{"compound": "monoclinic Mg₂Sc₂O₅", "space_group": "P2/m", "method": "r²SCAN", "mean atomic volume [A^3/atom]": 11.3}
{"compound": "TiMn2Pd2", "space_group": "Immm", "method": "r²SCAN", "mean atomic volume [A^3/atom]": 15.0}